{"compound": "one F atom on defective freestanding ML h-BN (single V_N)", "system": "transition state for passage through the defect, whose two faces differ after relaxation, one taken as the upper", "method": "HSE06-D3(BJ) on r2SCAN+rVV10 geometries", "magnitude of the largest atomic moment opposing the main one, in its PAW sphere [μ_B]": 0.37, "largest local magnetic moment (magnitude, within the PAW sphere) [μ_B]": 0.37, "calculated electronic bandgap at the Gamma point (periodic sheet, 71 atoms) [eV]": 3.05}